Calculated properties

According to PBEsol, NbRu3(0001) in P6_3/mmc, #194 (d_slab = 4.3 Å) has an E_surf of 2.51 J m-2. According to HSE06, Li2ZrO3(010) in Cmmm, #65 (d_slab = 14.2 Å) has an E_surf of 0.58 J m-2. According to BEEF-vdW, Ba2Ag6As5(101) in I4/mmm, #139 (d_slab = 8.9 Å) (remark: doubtful: it includes the strain energy of another functional's geometry) has an E_surf of 0.56 J m-2. At the PBEsol level, 3C-SrIrO3(100) (d_slab = 8.4 Å) (remark: doubtful: the cells may differ in a second way, such as a distortion that only some of them made, so their differences needn't come from the stated change) shows an E_surf of 1.28 J m-2. At the r²SCAN+D3(BJ)-ATM level, HfGeO4(100) in I4_1/amd, #141 (d_slab = 10.0 Å) shows an E_surf of 1.15 J m-2. According to PET-OMAD-S (machine-learned potential), GaAl4As5(100) in I-4m2, #119 (d_slab = 8.0 Å) has an E_surf of 0.75 J m-2. At the SevenNet-0 (machine-learned potential) level, YZnAsO(11-20) in R-3m, #166 (d_slab = 3.9 Å) shows an E_surf of 0.65 J m-2. At the PBEsol level, In3Al2Sb5(100) in I-4m2, #119 (d_slab = 6.8 Å) shows an E_surf of 0.53 J m-2. At the PBEsol level, Pu2Rh2In(100) in P4/mbm, #127 (d_slab = 3.7 Å) shows an E_surf of 1.47 J m-2. At the SOGGA level, Rh5Pt2(101) in I4/mmm, #139 (d_slab = 8.0 Å) (remark: doubtful: it includes the strain energy of another functional's geometry) shows an E_surf of 2.85 J m-2. According to r²SCAN+SOC, In5NP2Sb2(11-20) in R3m, #160 (d_slab = 8.4 Å) (remark: doubtful: it includes the strain energy of another functional's geometry) has an E_surf of 0.29 J m-2. At the r2SCAN level, tetragonal CsAgCl2(001) (d_slab = 9.7 Å) shows an E_surf of 0.10 J m-2. At the LDA level, the (110) surface of NbAu2Ag in P4/mmm (4.1 Å film) (remark: doubtful: it includes the strain energy of another functional's geometry) shows an E_surf of 1.98 J m-2. At the TM level, IrNi5Zn4(110) in P4/mmm, #123 (d_slab = 7.4 Å) (remark: doubtful: it includes the strain energy of another functional's geometry) shows an E_surf of 2.42 J m-2. According to HSE06, Gd2B3C2(010) in Cmmm, #65 (d_slab = 13.6 Å) (remark: doubtful: it includes the strain energy of another functional's geometry) has an E_surf of 3.22 J m-2. According to r²SCAN+SOC, Mg3LaY2Ir3(010) in Amm2, #38 (d_slab = 6.3 Å) (remark: doubtful: it includes the strain energy of another functional's geometry) has an E_surf of 1.37 J m-2. According to HSE06, Pt3AuSb8(0001) in R-3, #148 (d_slab = 3.8 Å) (remark: doubtful: it includes the strain energy of another functional's geometry) has an E_surf of 0.57 J m-2. At the PBEsol level, the (001) surface of Ti4SnTe8 in F-43m (16.9 Å film) shows an E_surf of 0.28 J m-2. According to HSEsol, the (100) surface of AuCu2Zn in I-4m2 (3.8 Å film) (remark: doubtful: it includes the strain energy of another functional's geometry) has an E_surf of 1.45 J m-2. At the LDA level, ScSH(11-20) in P-6m2, #187 (d_slab = 8.7 Å) (remark: doubtful: it includes the strain energy of another functional's geometry) shows an E_surf of 1.53 J m-2. At the PBEsol level, Cu2InSe2S(010) in Cc, #9 (d_slab = 11.7 Å) shows an E_surf of 0.52 J m-2. At the EAM (force field) level, Fe2PtPd(110) in P4/mmm, #123 (d_slab = 7.6 Å) shows an E_surf of 2.18 J m-2. According to HSE06, Pu(010) in Fddd, #70 (d_slab = 4.1 Å) (remark: doubtful: it includes the strain energy of another functional's geometry) has an E_surf of 1.87 J m-2. At the WC level, HgTlCl(100) in P4/nmm, #129 (d_slab = 10.9 Å) (remark: doubtful: it includes the strain energy of another functional's geometry) shows an E_surf of 0.22 J m-2.